Simulation summary

one Y atom on free-standing monolayer 1H-MoSe2 with two Se vacancies, one in each face and as close as they can be, at the transition state for passing through by r²SCAN+rVV10 → energy required to deform the sheet 3.85 eV
Ta single atom + V_S(top) in free-standing 1T-TiS2 monolayer, at the transition state for passing through by r²SCAN+rVV10 → energy required to deform the sheet 4.63 eV
one Sn adatom on free-standing monolayer 1H-MoS2 with a 21.8° pentagon-heptagon tilt boundary containing S-S bonds, at the transition state for passing through by r²SCAN+rVV10 (remark: the top is a crossing of two electronic states) → energy required to deform the sheet 2.93 eV
one V atom on free-standing pristine monolayer 1T-PtS2, at the transition state for passing through by r²SCAN+rVV10 → energy required to deform the sheet 5.97 eV
isolated K atom on a suspended pristine 1T-TiS2 monolayer, at the transition state for passing through by r²SCAN+rVV10 → energy required to deform the sheet 4.55 eV
one Ta atom on free-standing monolayer 1H-WS2 with a vacancy of one W and three of its S neighbours (cut from the upper face), at the transition state for passing through by r²SCAN+rVV10 → energy required to deform the sheet 1.26 eV
single Au adatom on free-standing pristine monolayer 1H-MoS2 under 4% biaxial tensile strain, at the transition state for passing through by r²SCAN+rVV10 → energy required to deform the sheet 5.29 eV
Pd (single atom) / free-standing pristine 1L 1H-WSe2, at the transition state for passing through by r²SCAN+rVV10 → energy required to deform the sheet 6.20 eV